## GaAlTeS (P3m1), -0.8% biaxial strain in the (0001) plane
rev-vdW-DF2 results
strain energy per atom: 1.053 meV per atom
avg. in-plane stress (+ = tension): -0.800 GPa

## MgHg3Se4 (P-43m)
r²SCAN+rVV10 results
theoretical bandgap energy: 0.27 eV

## indium aluminum phosphide (InAl2P3) (P3m1)
revM06 results
theoretical bandgap energy: 3.27 eV

## TiTaZn2 (P4/mmm)
PBEsol+DMFT results
largest persistent d-electron local moment in the paramagnet: 0.494 μB
highest instantaneous on-site magnetic moment of the d electrons: 1.758 μB
ratio of the quasiparticle effective mass to the band mass: 1.431

## titanium aluminum indium nitride (Ti6AlIn2N3) (C2/m)
DFT-LDA results
atomic volume: 13.3 Å³ per atom

## MgAs2O4 (C2/m)
LC-ωPBE results
theoretical bandgap energy: 9.50 eV

## Ti5Zn (P4/mmm)
PET-OMAD-S (machine-learned potential) results
remark: doubtful: it relaxed to a cell whose proportions differ from the given one's by over 8%
atomic volume: 16.0 Å³ per atom

## Sr2ScPO6 (Fm-3m)
r²SCAN results
theoretical lowest direct band-gap energy E_dir: 4.339 eV

## Hf4IrAu (P4/mmm), +1% uniaxial strain along [001]
r²SCAN results
electronic density of states near the Fermi level (within about 0.2 eV): 0.471 states/eV per atom
strain energy per atom: 0.697 meV per atom
applied uniaxial stress (σ > 0 for tension): 1.040 GPa

## Zr2CO (R-3m)
r²SCAN results
electronic density of states near the Fermi level (within about 0.2 eV): 0.281 states/eV per atom
mean Fermi speed: 6.804 10⁵ m/s
directionally averaged bare plasma frequency: 5.818 eV
ħω_p,ab: 6.681 eV
Drude plasma energy ħω_p along the c axis: 3.502 eV
mean ρ_0 × λ over crystal directions: 12.37 10⁻¹⁶ Ω m²

## Nb-V-Cr compound Nb3V2Cr (Cmmm)
r²SCAN results
remark: without LO-TO splitting
highest phonon wavenumber at q = 0 (without LO–TO splitting): 266 cm^-1

## Li2HgSiS2Se2 (Fmm2)
PET-MAD-S 1.6+D3(BJ) (machine-learned potential) results
formation energy from the elements: -0.96 eV/atom

## barium molybdenum ruthenium arsenide (BaMoRuAs2) (I-4m2)
GGA-PBEsol results
elastic stiffness c33: 93.34 GPa
elastic stiffness c44: 32.65 GPa
directionally averaged bare plasma frequency: 2.921 eV
ħω_p,ab: 3.456 eV
Drude plasma energy ħω_p along the c axis: 1.305 eV
mean ρ_0 × λ over crystal directions: 16.39 10⁻¹⁶ Ω m²

## barium lanthanum niobium oxide (Ba2LaNbO6) (R-3)
B3LYP+SOC results
theoretical lowest direct band-gap energy E_dir: 5.087 eV

## alpha-arsenic(III) telluride
DFT-LDA results
remark: doubtful: it includes the strain energy of another functional's geometry
formation energy from the elements: 0.00 eV/atom
observed: formation enthalpy = -37.7 kJ/mol (monoclinic, 298.15 K)

## Al5P2As2Sb (R3m)
PET-MAD-S 1.6 (machine-learned potential) results
atomic volume: 23.1 Å³ per atom

## Zr-Zn-In compound ZrZnIn2 (P4/mmm), P = 1.5 GPa
GGA-PBEsol results
lowest zone-centre optic mode frequency (negative when imaginary): 111.5 cm^-1

## W2Ru3Ir3 (P-6m2)
PET-OMat-S (machine-learned potential) results
lowest zone-centre optic mode frequency (negative when imaginary): 103.5 cm^-1

## niobium tungsten vanadium carbide (NbW2VC4) (Cmm2)
GGA-PBEsol results
remark: without LO-TO splitting
highest phonon wavenumber at q = 0 (without LO–TO splitting): 666 cm^-1

## AuBiOSe (P4/nmm)
MACE-MPA-0+D3(BJ) (machine-learned potential) results
atomic volume: 18.8 Å³ per atom

## Be-Zr compound Be5Zr (P6/mmm)
PET-OMAD-S (machine-learned potential) results
remark: without LO-TO splitting
highest phonon wavenumber at q = 0 (without LO–TO splitting): 695 cm^-1

## Hf3TiO8 (P-43m)
r²SCAN results
unit-cell parameter a: 5.029 Å
density: 9.286 g/cm³
mean nearest-neighbor separation: 1.992 Å

## barium gold magnesium silicide (BaAuMg2Si) (I4mm)
MS2 results
theoretical bandgap energy: 0.00 eV

## vanadium molybdenum nitride (V2MoN3) (R32)
GGA-PBEsol results
remark: without LO-TO splitting
highest phonon wavenumber at q = 0 (without LO–TO splitting): 651 cm^-1